Ba$_{5}$Zn$_{4}$Cd$_{2}$ (Amm2); r2SCAN meta-GGA; density 5.423 g/cm³; mean distance to the nearest neighbour 3.139 Å; lattice constant a 11.33 Å; lattice constant b 5.984 Å; lattice constant c 10.59 Å; mean distance from Zn to its 3 nearest neighbours 2.662 Å
(11$\bar{2}$0)-oriented TiV$_{2}$C$_{2}$ surface (R$\bar{3}$m), 5.9 Å film; MACE-MPA-0 (machine-learned potential); surface energy 2.9 J/m2
Pd$_{3}$In$_{2}$Sb, thin film exposing the (110) face, about 12 Å thick (on the ordered crystal's own axes), with Cd for the outermost In; optB88-vdW; density of states within about 0.2 eV of the Fermi level 0.345 states/eV per atom
TaCo$_{2}$Al (Fm$\bar{3}$m); optPBE-vdW; calculated band gap 0.0 eV
(10$\bar{1}$1)-oriented PtAg$_{2}$ surface (P$\bar{3}$m1), 4.6 Å film; MGGAC; calculated band gap 0.0 eV
RuNi$_{7}$ (Fm$\bar{3}$m), Pd at the Ru position (Pd$_{Ru}$), 1 in 4; DFT (PBEsol); density of states within about 0.4 eV of the Fermi level 1.604 states/eV per atom; spin polarisation near the Fermi level -35.86 %; net spin moment of the cell 15.13 μB; largest spin moment on one atom 0.799 μB
Cr$_{4}$AuGaC$_{2}$ (P$\bar{6}$m2); MACE-MPA-0 (machine-learned potential) (remark: without LO-TO splitting); highest zone-center phonon 487 cm-1
Ba$_{3}$Hf$_{2}$InO$_{9}$ (P$\bar{3}$m1), Ca at the Ba position (Ca$_{Ba}$) (site 1 of 2), 1 in 6; r2SCAN meta-GGA; substitution energy 0.7 eV
Hf4S5SeTe2 (Pm), sheet, 1 layer; SCAN+rVV10 (remark: doubtful); ionization potential 5.1 eV
(110)-oriented FeRhPdZn surface (F$\bar{4}$3m), 6.3 Å film; DFT (PBEsol); surface energy 1.9 J/m2
Pt$_{3}$B (P6$_{3}$22), Se at the B position (Se$_{B}$), 1 in 6; DFT-LDA; density of states within about 0.4 eV of the Fermi level 0.505 states/eV per atom
MgNiSi (Pnma); HSE06 hybrid DFT; calculated band gap 0.0 eV